First-principles data

hydroxylated monoclinic HfO2(-111), with 2.3 terminal OH and 2.3 bridging OH per nm², reaction O-H* + RuCp2 → O-Ru(C5H5)* + CpH (RuCp2 = bis(cyclopentadienyl)ruthenium), 1.31 nm² cell
functional: optB88-vdW//r2SCAN+rVV10
remark: not checked against measurements; the reference surface relaxed to a lower form
final-state energy with products adsorbed, relative to reactants at infinite separation: 0.41 eV
reaction energy including product desorption, relative to the separated reactants: 1.86 eV
reaction energy from the separated reactants to the separated products, with the surface annealed: 0.69 eV
desorption energy E_des of the gas-phase product: 1.45 eV